DFT results

Task: estimate the r²SCAN result for La₃RuAu₂ (Cmmm, No. 65).
Answer: interband imaginary permittivity ε″ at 0.5 eV 85, interband imaginary permittivity ε″ at 0.75 eV 45, interband imaginary permittivity ε″ at 1 eV 23, interband imaginary permittivity ε″ at 1.25 eV 18, interband imaginary permittivity ε″ at 1.5 eV 19 and interband imaginary permittivity ε″ at 2 eV 21

Task: estimate the r²SCAN result for ScZn₂Ge₂ (Cmcm, No. 63).
Answer: nearest-neighbour bond length d(Zn–Ge) 2.62 angstrom, nearest-neighbour spacing d(Ge–Ge) 2.74 angstrom and nearest-neighbour bond length d(Sc–Ge) 2.81 angstrom

Task: estimate the r2SCAN+U result for Zn₃Ni₄Sb₂O₁₂ (C2/c, No. 15).
Answer: b-axis hole mass m_h,b 1.7 m₀ and a-axis hole mass m_h,a 1.9 m₀

Q: What does r²SCAN give for NiRh₅In₆ (P2/m, No. 10)?
A: The interband imaginary permittivity ε″ at 0.5 eV is 42, the interband imaginary permittivity ε″ at 0.75 eV is 20, the interband imaginary permittivity ε″ at 1 eV is 17, the interband imaginary permittivity ε″ at 1.25 eV is 15, the interband imaginary permittivity ε″ at 1.5 eV is 14 and the interband imaginary permittivity ε″ at 2 eV is 14.